Simulation summary

- wurtzite GaN (space group P63mc), Al on Ga's site next to Li on Ga's site, net spin 2 μB at charge 0 and 1 μB at charge -1: HISS (remark: such values missed their lab check) photon energy of vertical emission on electron capture at charge 0, if radiative 2.19 eV, vertical photoionization energy for electron emission from charge state -1 3.82 eV, vertical emission energy for recombination of a valence band hole with the defect in charge state -1 0.24 eV, vertical absorption energy for exciting a valence band electron to the defect at charge 0 1.87 eV
- sapphire (Al2O3), arsenic at the aluminum position, total spin moment of 1 μB in the -3 charge state and 0 μB in the -4 charge state, with a metastable structure in the -3 charge state: DD-r²SCAN (remark: one charge is never the lowest (negative U); an unsure charge correction; such values missed their lab check) photon energy of vertical emission on electron capture at charge -3, if radiative 0.39 eV, vertical photoionization energy for electron emission from charge state -4 4.08 eV, vertical emission energy for recombination of a valence band hole with the defect in charge state -4 6.07 eV, vertical absorption energy for exciting a valence band electron to the defect at charge -3 9.76 eV
- HfSiO4 (space group I41/amd), N on O's site, net spin 1 μB at charge +4 and 2 μB at charge +3: HISS (remark: it has rearranged away from the named sites; the same atoms are lower as another defect; one charge is never the lowest (negative U); the spin is unsure; such values missed their lab check) photon energy of vertical emission on electron capture at charge +4, if radiative 4.23 eV, vertical absorption energy for exciting a valence band electron to the defect at charge +4 3.97 eV
- tetragonal rutile O2Sn, carbon at the oxygen position, total spin moment of 1 μB in the +5 charge state and 0 μB in the +4 charge state, with a metastable structure in the +5 charge state: HSE06 hybrid DFT (remark: it has rearranged away from the named sites; one charge is never the lowest (negative U); the same atoms are lower as another defect; a lower electronic state was found; an unsure charge correction; such energies were too low in their lab check) photon energy of vertical emission on electron capture at charge +5, if radiative 0.87 eV, vertical absorption energy for exciting a valence band electron to the defect at charge +5 1.99 eV
- monoclinic O2Zr (space group P21/c, monoclinic), zirconium interstitial, total magnetic moment 0 μB for q = +2 and 1 μB for q = +1: HSE06 hybrid DFT (remark: a lower electronic state was found; the host also self-traps holes; such energies were too low in their lab check) vertical emission energy for recombination of a valence band hole with the defect in charge state +1 3.29 eV, vertical absorption energy for exciting a valence band electron to the defect at charge +2 4.73 eV
- bixbyite In2O3, silver at the indium position, on In bonded to 6 O at 2.18 Å on average, magnetization 1 μB per cell at charge +1 and 0 μB per cell at charge 0, not the lowest-energy form at charge 0: HSE06 hybrid DFT (remark: a lower electronic state was found; such energies were too low in their lab check) photon energy of vertical emission on electron capture at charge +1, if radiative 0.61 eV, vertical photoionization energy for electron emission from charge state 0 2.33 eV
- anatase (O2Ti), nitrogen at the oxygen position, total spin moment of 2 μB in the +3 charge state and 1 μB in the +2 charge state, with a metastable structure in the +2 charge state: DD-r²SCAN (remark: one charge is never the lowest (negative U); such values missed their lab check) photon energy of vertical emission on electron capture at charge +3, if radiative 0.22 eV, vertical photoionization energy for electron emission from charge state +2 3.09 eV
- wurtzite AlN (space group P63mc, hexagonal), potassium at the aluminum position, total magnetic moment 1 μB for q = -1 and 0 μB for q = -2: r2SCAN meta-GGA (remark: such energies were too low in their lab check) photon energy of vertical emission on electron capture at charge -1, if radiative 2.41 eV, vertical photoionization energy for electron emission from charge state -2 3.71 eV, vertical emission energy for recombination of a valence band hole with the defect in charge state -2 1.20 eV, vertical absorption energy for exciting a valence band electron to the defect at charge -1 2.50 eV
- rock salt MgO, hydrogen in an interstitial position, total magnetic moment 1 μB for q = 0 and 0 μB for q = -1: r2SCAN meta-GGA (remark: one charge is never the lowest (negative U); such energies were too low in their lab check) photon energy of vertical emission on electron capture at charge 0, if radiative 0.26 eV, vertical photoionization energy for electron emission from charge state -1 3.90 eV, vertical emission energy for recombination of a valence band hole with the defect in charge state -1 1.79 eV, vertical absorption energy for exciting a valence band electron to the defect at charge 0 5.43 eV
- N2OSi2 (space group Cmc21, orthorhombic), iron at the silicon position, total magnetic moment 3 μB for q = +1 and 4 μB for q = 0: r2SCAN meta-GGA (remark: the spin is unsure; such energies were too low in their lab check) photon energy of vertical emission on electron capture at charge +1, if radiative 4.78 eV, vertical absorption energy for exciting a valence band electron to the defect at charge +1 0.85 eV
- monoclinic HfO2 (space group P21/c, monoclinic), oxygen divacancy, at O sites with 4 Hf neighbors (average 2.20 Å) and 4 Hf neighbors (average 2.20 Å), spin moment 0 μB in the 0 charge state and 1 μB in the -1 charge state, with the 0 charge state in a metastable structure: r2SCAN meta-GGA (remark: the host also self-traps holes; such energies were too low in their lab check) vertical emission energy for recombination of a valence band hole with the defect in charge state -1 3.35 eV
- c-Si, substitutional selenium dopant next to a substitutional tin dopant, total magnetic moment 1 μB for q = +1 and 0 μB for q = 0: HISS (remark: such values missed their lab check) photon energy of vertical emission on electron capture at charge +1, if radiative 0.17 eV, vertical photoionization energy for electron emission from charge state 0 0.21 eV, vertical emission energy for recombination of a valence band hole with the defect in charge state 0 1.21 eV, vertical absorption energy for exciting a valence band electron to the defect at charge +1 1.25 eV
- β-Si3N4 (space group P63/m), O on N's site next to interstitial H, on the N site with 3 Si neighbours at a mean 1.73 Å, net spin 0 μB at charge +2 and 1 μB at charge +1: DD-r²SCAN (remark: one charge is never the lowest (negative U); the pair isn't bound at some charges; such values missed their lab check) photon energy of vertical emission on electron capture at charge +2, if radiative 0.71 eV, vertical photoionization energy for electron emission from charge state +1 4.56 eV, vertical emission energy for recombination of a valence band hole with the defect in charge state +1 2.39 eV, vertical absorption energy for exciting a valence band electron to the defect at charge +2 6.24 eV
- β-Ga2O3 (space group C2/m), Zr on Ga's site next to a vacancy of Ga, on the Ga site with 4 O neighbours at a mean 1.84 Å and the Ga site with 4 O neighbours at a mean 1.84 Å, net spin 1 μB at charge -1 and 0 μB at charge -2, in a metastable form at charge -1: DD-r²SCAN (remark: it has rearranged away from the named sites; one charge is never the lowest (negative U); the host also self-traps holes; such values missed their lab check) vertical emission energy for recombination of a valence band hole with the defect in charge state -2 0.93 eV, vertical absorption energy for exciting a valence band electron to the defect at charge -1 3.76 eV
- α-quartz O2Si, fluorine at the oxygen position next to a vacancy on the oxygen sublattice, total spin moment of 1 μB in the 0 charge state and 0 μB in the -1 charge state, with a metastable structure in the 0 charge state: HISS (remark: it has rearranged away from the named sites; such values missed their lab check) photon energy of vertical emission on electron capture at charge 0, if radiative 0.30 eV, vertical photoionization energy for electron emission from charge state -1 6.56 eV, vertical emission energy for recombination of a valence band hole with the defect in charge state -1 2.41 eV, vertical absorption energy for exciting a valence band electron to the defect at charge 0 8.68 eV
- 4H-CSi, arsenic at the silicon position next to boron at the carbon position, on the quasi-cubic site of C and the quasi-cubic site of Si, net spin 1 μB at charge +1 and 0 μB at charge 0: r2SCAN meta-GGA (remark: one charge would lose its carrier to a band; such energies were too low in their lab check) photon energy of vertical emission on electron capture at charge +1, if radiative 2.51 eV, vertical absorption energy for exciting a valence band electron to the defect at charge +1 0.09 eV